r²SCAN+rVV10, against HSE06's band edges gives a P_{S} center in LuSBr (Pmmn, no. 59) (remark: relaxed again to a c axis 14% shorter than its try's) a photon energy at the acceptor emission maximum of 1.72 eV and a classical barrier for nonradiative carrier capture of 1.19 eV.